We ran vdW-DF2 on benzene adsorbed on bare β-Mo2N(001) (adsorbed without dissociation, 0.69/nm²) (remark: the surface is metastable, as it has a lower form) and found that its shortest C_ads–Mo_surf bond distance is 2.34 Å.